First-principles data

Task: estimate the r2SCAN result for Ti3Ni2Pt (space group P2/m).
Answer: unscreened plasma frequency 3.41 eV, rms band velocity at the Fermi level 2.79 ×10⁵ m/s, ρ_0λ product 12.6 ×10⁻¹⁶ Ω m², ω_p,min 2.29 eV, largest principal value of ω_p 4.23 eV and resistivity–mean free path product along the best axis 8.48 ×10⁻¹⁶ Ω m²

Task: estimate the r2SCAN result for HfRh3Zn2 (space group P-3m1).
Answer: unscreened plasma frequency 4.07 eV, rms band velocity at the Fermi level 5.62 ×10⁵ m/s, ρ_0λ product 18.1 ×10⁻¹⁶ Ω m², ω_p,min 3.55 eV, largest principal value of ω_p 4.31 eV and resistivity–mean free path product along the best axis 16.4 ×10⁻¹⁶ Ω m²

Task: estimate the r2SCAN result for Ca8InSn2 (space group C2/m).
Answer: unscreened plasma frequency 1.98 eV, rms band velocity at the Fermi level 3.35 ×10⁵ m/s, ρ_0λ product 45.1 ×10⁻¹⁶ Ω m², ω_p,min 1.51 eV, largest principal value of ω_p 2.49 eV and resistivity–mean free path product along the best axis 31.9 ×10⁻¹⁶ Ω m²

Task: estimate the r2SCAN result for full-Heusler Co2MnGa.
Answer: unscreened plasma frequency 3.16 eV, rms band velocity at the Fermi level 2.79 ×10⁵ m/s, ρ_0λ product 15.7 ×10⁻¹⁶ Ω m² and current spin polarization 36 %

Q: What does r2SCAN give for LaNiAs2 (space group P4/nmm)?
A: The unscreened plasma frequency is 3.82 eV, the rms band velocity at the Fermi level is 3.57 ×10⁵ m/s, the ρ_0λ product is 14.7 ×10⁻¹⁶ Ω m², the ω_p,min is 1.82 eV, the largest principal value of ω_p is 4.49 eV and the resistivity–mean free path product along the best axis is 10.9 ×10⁻¹⁶ Ω m².

Q: What does r2SCAN give for Bi2InO6 (space group P321)?
A: The unscreened plasma frequency is 2.34 eV, the rms band velocity at the Fermi level is 3.88 ×10⁵ m/s, the ρ_0λ product is 37.2 ×10⁻¹⁶ Ω m², the ω_p,min is 1.98 eV, the largest principal value of ω_p is 2.93 eV and the resistivity–mean free path product along the best axis is 22.9 ×10⁻¹⁶ Ω m².

Task: estimate the r2SCAN result for O3-NaVS2 (space group R-3m).
Answer: unscreened plasma frequency 1.07 eV, rms band velocity at the Fermi level 2.35 ×10⁵ m/s, ρ_0λ product 107 ×10⁻¹⁶ Ω m², ω_p,min 0.56 eV, largest principal value of ω_p 1.25 eV and resistivity–mean free path product along the best axis 82.2 ×10⁻¹⁶ Ω m²

Task: estimate the r2SCAN result for Na3Sr(O2)4 (space group Fmmm).
Answer: unscreened plasma frequency 1.62 eV, rms band velocity at the Fermi level 1.59 ×10⁵ m/s, ρ_0λ product 31.6 ×10⁻¹⁶ Ω m², ω_p,min 1.04 eV, largest principal value of ω_p 2.06 eV and resistivity–mean free path product along the best axis 20.6 ×10⁻¹⁶ Ω m²